DFT results

Within DFT-PBE, neutral antisite Sb on the As sublattice (Sb_{As}) in ordered NaZnAs0.5Sb0.5 in P4mm, #99 (24-atom supercell) is found to have an electronic DOS in a window of about ±0.4 eV centered on the Fermi energy of 0.071 states/eV per atom.
Zn on the Li site (Zn_{Li}) in LiBi in P4/mmm, #123 (x_Zn = 6.25%) was studied in DFT-r2SCAN (remark: doubtful: differences from other cells or methods may come from unequal k-meshes, smearings or other settings), where its electronic DOS in a window of about ±0.4 eV centered on the Fermi energy equals 0.328 states/eV per atom.
Within DFT-PBEsol, Co on the Ru site (Co_{Ru}) in Ru2Ni in P-3m1, #164 (x_Co = 5.56%) is found to have an electronic DOS in a window of about ±0.4 eV centered on the Fermi energy of 1.324 states/eV per atom, a DOS spin polarization near E_F of -1.40 %, a cell spin magnetic moment of 0.978 μ_B and a maximum atom-resolved spin moment of 0.462 μ_B.
Within DFT-r2SCAN, Sc2PCl3 in P4/mmm, #123 (remark: doubtful) is found to have an electronic DOS in a window of about ±0.4 eV centered on the Fermi energy of 0.256 states/eV per atom.
NiAl2 in I4/mmm, #139 was studied in TPSS, where its electronic DOS in a window of about ±0.4 eV centered on the Fermi energy equals 0.282 states/eV per atom.
Within RPBE, Rh3IrO8 in C2/m, #12 is found to have an electronic DOS in a window of about ±0.4 eV centered on the Fermi energy of 0.552 states/eV per atom.
W on the Zr site (W_{Zr}) in HfZrAl in Ima2, #46 (x_W = 12.5%) was studied in DFT-PBE, where its electronic DOS in a window of about ±0.4 eV centered on the Fermi energy equals 0.908 states/eV per atom.
WSnSe4 in Imma, #74 was studied in DFT-PBEsol, where its electronic DOS in a window of about ±0.4 eV centered on the Fermi energy equals 0.433 states/eV per atom.
Neutral interstitial N (N_{i}) in WN in P6_3mc, #186 (36-atom supercell) was studied in DFT-r2SCAN, where its electronic DOS in a window of about ±0.4 eV centered on the Fermi energy equals 0.493 states/eV per atom.
Within DFT-r2SCAN, TiWO4 in Pc, #7 is found to have an electronic DOS in a window of about ±0.4 eV centered on the Fermi energy of 0.479 states/eV per atom.
Within LAK, ordered Hf0.4Ti0.6N in I4/mmm, #139 is found to have an electronic DOS in a window of about ±0.4 eV centered on the Fermi energy of 0.389 states/eV per atom.
Within PBE+D3(BJ), Li2AuGe in F-43m, #216 is found to have an electronic DOS in a window of about ±0.4 eV centered on the Fermi energy of 0.244 states/eV per atom.
Within revTPSS, NaBi3 in Pm-3m, #221 is found to have an electronic DOS in a window of about ±0.4 eV centered on the Fermi energy of 0.535 states/eV per atom.
Mg2PbP2 in P-4m2 was studied in DFT-r2SCAN, where its electronic DOS in a window of about ±0.4 eV centered on the Fermi energy equals 0.323 states/eV per atom.
Neutral interstitial Rh (Rh_{i}) in Al2Rh in P4/mmm, #123 (24-atom supercell) was studied in DFT-r2SCAN, where its electronic DOS in a window of about ±0.4 eV centered on the Fermi energy equals 0.307 states/eV per atom.
Within DFT (LDA), a neutral Ti vacancy in rock-salt TiN in Fm-3m (32-atom cell) (remark: doubtful: the k-mesh, or the interpolation on it, may be too coarse) is found to have an electronic DOS in a window of about ±0.4 eV centered on the Fermi energy of 0.407 states/eV per atom.